Simulation summary

crystal; space group; functional; reflectance (450 nm) [%]; reflectance (550 nm) [%]; reflectance (633 nm) [%]; reflectance (650 nm) [%]
Ca2In3Ga; P3m1; r²SCAN; 65; 68; 68; 67
Ca5Zn4Ge; P4/mmm; r²SCAN; 55; 56; 57; 57
Nb5Ru6Zn; Cmmm; r²SCAN; 60; 58; 57; 57
Ta6O; C2/m; r²SCAN; 49; 55; 56; 56
MnRuIrAl; F-43m; r²SCAN; 52; 53; 54; 54
HgSe; Pmmn; r²SCAN+rVV10; 35; 37; 38; 38
Zr2Pt3; Cmcm; r²SCAN; 42; 41; 39; 38
Au4GaSb; P-1; r²SCAN; 75; 77; 77; 77